## molybdenum monophosphide (P-6m2, hexagonal), Mn diffusion by exchange with a vacancy, substituting for Mo, as a complex with a vacant Mo site
PBEsol on r²SCAN geometries results
Mn magnetic moment at the saddle point: 1.36 Bohr magnetons

## Al (Fm-3m), Mn-Ti pair (Mn on Al's site and Ti on Al's site), 108-site supercell, 2.89 Å apart, on lattice sites 2.82 Å apart, sharing 4 host neighbours, antiparallel moments
DFT (r2SCAN) results
Mn site moment, m(Mn): 3.26 Bohr magnetons
Ti site moment, m(Ti): 0.36 Bohr magnetons

## tantalum metal (P4_2/mnm, tetragonal), Mn substitutional (MnTa), energetically preferred site among the inequivalent ones
RPBE on r²SCAN geometries results
Mn site moment, m(Mn): 1.98 Bohr magnetons

## niobium(IV) carbide (Fm-3m, cubic), Mn diffusion by exchange with a vacancy, substituting for Nb, as a complex with a vacant Nb site
RPBE on r²SCAN geometries results
Mn magnetic moment at the saddle point: 2.03 Bohr magnetons